Calculated properties

Compound; Symmetry; Theory; Remark; Heat of formation [eV per atom]
Sr3Mg2Cu2As4; P-3m1; WC; doubtful: it includes the strain energy of another functional's geometry; -0.88